Crystal  Space group  System  Functional  Result
montroydite (HgO)  Pnma  neutral missing O atom (V(O)), supercell size: 32 atoms, chemical potential limit: Hg-rich  PBE+D3(BJ)  formation energy 0.5 eV
tetragonal ordered In0.5Ga0.5Se  P4/mmm  (110) facet, 8.6 Å slab  vdW-DF-C09  density of states within about 0.2 eV of the Fermi level 0.411 states/eV per atom